Calculated properties

| Formula | Case | Functional | Remark | Total electron-impact ionization cross section at 50 eV [Å²] | Total electron-impact ionization cross section at 70 eV [Å²] | Total electron-impact ionization cross section at 100 eV [Å²] | Total electron-impact ionization cross section at 200 eV [Å²] | Total electron-impact ionization cross section at 500 eV [Å²] | Total electron-impact ionization cross section at 1000 eV [Å²] |
|---|---|---|---|---|---|---|---|---|---|
| gaseous ZrF(NMe2) | name: (dimethylamido)fluorozirconium | binary-encounter-Bethe (BEB) theory on G0W0 levels//ωB97X-D3(BJ) | not checked against measurements; a ground state's spin is unsure | 14.8 | 15.5 | 15.1 | 12.0 | 7.13 | 4.34 |
| gaseous MoO2(NH2)(iPr-amd) | name: amido(N,N'-diisopropylacetamidinato)dioxomolybdenum | binary-encounter-Bethe (BEB) theory on Hartree-Fock orbitals with an ωB97M-V threshold | not checked against measurements | 29.0 | 31.7 | 31.6 | 25.9 | 15.6 | 9.53 |
| gaseous Co(CO)(NO)(OH2) | name: aqua(carbonyl)(nitrosyl)cobalt | binary-encounter-Bethe (BEB) theory on G0W0 levels//ωB97X-D3(BJ) | not checked against measurements; spin-contaminated | 12.0 | 13.3 | 13.8 | 12.2 | 7.98 | 5.08 |
| gaseous Ru(cod)(CO) | name: carbonyl(1,5-cyclooctadiene)ruthenium | binary-encounter-Bethe (BEB) theory on G0W0 levels//ωB97X-D3(BJ) | not checked against measurements | 31.8 | 33.3 | 32.2 | 25.5 | 15.0 | 9.08 |
| gaseous CuCp(PMe3) | name: (cyclopentadienyl)(trimethylphosphine)copper | binary-encounter-Bethe (BEB) theory on G0W0 levels//ωB97X-D3(BJ) | not checked against measurements | 27.6 | 29.4 | 29.0 | 23.8 | 14.6 | 9.04 |
| gaseous InH(NEtMe) | name: (ethylmethylamido)hydridoindium | binary-encounter-Bethe (BEB) theory on G0W0 levels//ωB97X-D3(BJ) | not checked against measurements | 16.1 | 16.9 | 16.4 | 13.1 | 7.78 | 4.76 |
| gaseous ZnCp | name: (cyclopentadienyl)zinc | binary-encounter-Bethe (BEB) theory on G0W0 levels//ωB97X-D3(BJ) | not checked against measurements | 14.4 | 15.1 | 14.8 | 12.1 | 7.43 | 4.65 |
| gaseous As(NMe2)3 | name: tris(dimethylamino)arsine | binary-encounter-Bethe (BEB) theory on G0W0 levels//ωB97X-D3(BJ) | not checked against measurements | 29.0 | 30.4 | 29.4 | 23.0 | 13.4 | 8.07 |
| gaseous Co(acac)(C2H4) | name: (acetylacetonato)(ethylene)cobalt | binary-encounter-Bethe (BEB) theory on Hartree-Fock orbitals with an ωB97M-V threshold | not checked against measurements | 18.8 | 20.8 | 21.1 | 17.9 | 11.2 | 6.94 |
| gaseous Al(tBu) | name: (tert-butyl)aluminium | binary-encounter-Bethe (BEB) theory on G0W0 levels//ωB97X-D3(BJ) | not checked against measurements | 15.7 | 16.0 | 15.1 | 11.5 | 6.51 | 3.89 |
| gaseous Fe(CO)3(NCMe) | name: (acetonitrile)tricarbonyliron | binary-encounter-Bethe (BEB) theory on G0W0 levels//ωB97X-D3(BJ) | not checked against measurements | 18.5 | 20.4 | 20.7 | 17.8 | 11.3 | 7.05 |
| gaseous Ga(allyl)Me | name: (allyl)(methyl)gallium | binary-encounter-Bethe (BEB) theory on G0W0 levels//ωB97X-D3(BJ) | not checked against measurements | 14.6 | 15.2 | 14.6 | 11.6 | 6.95 | 4.30 |
| gaseous In(iPr)2 | name: diisopropylindium | binary-encounter-Bethe (BEB) theory on G0W0 levels//ωB97X-D3(BJ) | not checked against measurements | 22.7 | 23.7 | 22.8 | 17.9 | 10.5 | 6.41 |
| gaseous MnCp(CO)2(NH3) | name: amminedicarbonyl(cyclopentadienyl)manganese | binary-encounter-Bethe (BEB) theory on Hartree-Fock orbitals with an ωB97M-V threshold | not checked against measurements | 20.4 | 22.4 | 22.5 | 18.9 | 11.7 | 7.23 |
| gaseous TaCl(OEt) | name: chloro(ethoxo)tantalum | binary-encounter-Bethe (BEB) theory on G0W0 levels//ωB97X-D3(BJ) | not checked against measurements; a ground state's spin is unsure; spin-contaminated | 16.3 | 16.9 | 16.2 | 12.7 | 7.37 | 4.46 |
| gaseous Pt(CO)3(PMe3) | name: tricarbonyl(trimethylphosphine)platinum | binary-encounter-Bethe (BEB) theory on G0W0 levels//ωB97X-D3(BJ) | not checked against measurements | 27.5 | 29.3 | 28.8 | 23.3 | 13.9 | 8.49 |
| gaseous TaI | name: tantalum monoiodide | binary-encounter-Bethe (BEB) theory on G0W0 levels//ωB97X-D3(BJ) | not checked against measurements; a ground state's spin is unsure | 13.3 | 12.8 | 11.6 | 8.45 | 4.66 | 2.75 |
| gaseous Zr(OtBu)2 | name: bis(tert-butoxo)zirconium | binary-encounter-Bethe (BEB) theory on G0W0 levels//ωB97X-D3(BJ) | not checked against measurements; spin-contaminated | 31.6 | 33.1 | 32.0 | 25.3 | 14.8 | 8.97 |
| gaseous Mo(CO)4(N2) | name: tetracarbonyl(dinitrogen)molybdenum | binary-encounter-Bethe (BEB) theory on G0W0 levels//ωB97X-D3(BJ) | not checked against measurements | 19.3 | 21.0 | 21.2 | 17.7 | 10.9 | 6.71 |
| gaseous Mo(C6H6)(CO)3 | name: (benzene)tricarbonylmolybdenum | binary-encounter-Bethe (BEB) theory on G0W0 levels//ωB97X-D3(BJ) | not checked against measurements | 27.9 | 29.7 | 29.2 | 23.6 | 14.1 | 8.60 |
| gaseous Fe(CO)4(NH3) | name: amminetetracarbonyliron | binary-encounter-Bethe (BEB) theory on G0W0 levels//ωB97X-D3(BJ) | not checked against measurements | 17.3 | 19.3 | 19.8 | 17.2 | 11.0 | 6.89 |
| gaseous Y(NMe2)3 | name: tris(dimethylamido)yttrium | binary-encounter-Bethe (BEB) theory on Hartree-Fock orbitals with an ωB97M-V threshold | not checked against measurements | 26.5 | 28.1 | 27.5 | 21.8 | 12.8 | 7.77 |
| gaseous Mn(MeCp)(CO) | name: carbonyl(methylcyclopentadienyl)manganese | binary-encounter-Bethe (BEB) theory on G0W0 levels//ωB97X-D3(BJ) | not checked against measurements | 20.5 | 21.9 | 21.7 | 17.7 | 10.7 | 6.61 |
| gaseous Pt(NH2)(acac) | name: (acetylacetonato)(amido)platinum | binary-encounter-Bethe (BEB) theory on Hartree-Fock orbitals with an ωB97M-V threshold | not checked against measurements | 20.5 | 22.1 | 22.0 | 18.1 | 11.0 | 6.72 |